Computed values

PET-OMat-S (machine-learned potential) gives HgCd3ZnTe5 (space group R3m, rhombohedral) an E_f of -0.39 eV/atom.
PET-OMAD-S (machine-learned potential) gives ScInN2 (space group Pmmn, orthorhombic) an E_f of -0.94 eV/atom.
DFT-r2SCAN predicts that Nb4CN3 (space group P2/m, monoclinic) has an a of 5.195 angstrom, a unit cell dimension b of 3.004 angstrom, a lattice constant c of 5.520 angstrom, a volumetric mass density of 8.206 g/cm3, an avg. NN distance rNN of 2.207 angstrom and a β (conventional cell) of 90.02 degrees.
MACE-MPA-0 (machine-learned potential) predicts that Ba3Ti2S6 (space group I4/mmm, tetragonal) has a V/N of 26.0 Å^3/atom.
PBEsol on HSE06 bands + spin-orbit coupling predicts that LiNbOsSi (space group F-43m, cubic) has a directionally averaged electron mobility at 300 K of 507.1 cm2/V·s and a μh (300 K, directional average) of 189.0 cm2/V·s.
DFT (LDA) gives TiCoSi (space group Pnma) an electronic DOS in a window of about ±0.4 eV centered on the Fermi energy of 0.744 states/eV per atom.
DFT-r2SCAN gives MgZnSe2 (space group R3m, rhombohedral) an a of 4.099 angstrom, a lattice constant c of 20.15 angstrom, a volumetric mass density of 4.207 g/cm3, an avg. NN distance rNN of 2.483 angstrom, a distance from selenium to the closest atom in its first coordination shell of 2.454 angstrom and a maximum first-shell Se–neighbour separation r_max of 2.576 angstrom.
DFT-PBEsol predicts that MgHg2Be2ZnS6 (space group Cm, monoclinic) has a hole eff. mass (directional harmonic avg.) of 0.525 m₀, a shear modulus (VRH average) of 28.57 GPa, a VRH Young's modulus of 75.66 GPa, a maximum zone-centre phonon frequency ω_max of the modelled cell of 574.1 cm^-1, an energy relative to the composition-weighted average of MgHg2Zn3S6 and MgHg2Be3S6 in their Cm forms of 2.135 meV per atom and a Hill-averaged Poisson ratio of 0.324.